Calculated properties

amorphous 5:1:3 indium-gallium-zinc oxide, O atom (of those within 4 Å) whose 1s level changes most at an O vacancy holding two H (charge 0) by LAK on r²SCAN geometries (remark: such values missed their lab check; a learned potential made the glass; some sites include a lasting rearrangement of the glass) -> mean abs(C_Q) of ¹⁷O over 6 sites 3.08 MHz, min abs(C_Q) of ¹⁷O over 6 sites 1.80 MHz, unsigned ¹⁷O QCC (C_Q), max. over 6 sites 4.51 MHz, 1σ scatter of absolute ¹⁷O C_Q values over 6 sites 1.09 MHz
amorphous 2:1:3 indium-gallium-zinc oxide, O atom (of those within 4 Å) whose 1s level changes most at an O vacancy holding one H (charge +1) by LAK on r²SCAN geometries (remark: such values missed their lab check; a learned potential made the glass; some sites include a lasting rearrangement of the glass) -> mean abs(C_Q) of ¹⁷O over 21 sites 2.62 MHz, min abs(C_Q) of ¹⁷O over 21 sites 0.80 MHz, unsigned ¹⁷O QCC (C_Q), max. over 21 sites 5.25 MHz, 1σ scatter of absolute ¹⁷O C_Q values over 21 sites 1.25 MHz
amorphous In-Ga mixed oxide with a molar In-to-Ga ratio of 3:1, O atom (of those within 4 Å) whose 1s level changes most at interstitial H (charge -1) by LAK on r²SCAN geometries (remark: such values missed their lab check; a learned potential made the glass; some sites may ionize in a larger cell; some sites aren't minima in HSE06; some sites include a lasting rearrangement of the glass; most sites probably have a lower form) -> mean absolute ¹⁷O NQCC (C_Q) for the 3 sites with a first coordination shell of 3 In and 1 Ga 2.82 MHz, ⟨abs(C_Q)⟩ of ¹⁷O over 8 sites bonded to 4 In 2.43 MHz, mean absolute ¹⁷O NQCC (C_Q) for the 3 sites with a first coordination shell of 1 In and 2 Ga 5.28 MHz